Computed values

The (1 1 0) face of Fe-Pd-Al compound FePdAl2 in P4/mmm, tetragonal (thickness t = 4.1 Å) was studied in PBEsol+SOC, where its magnetic moment equals 0.62 μB/atom.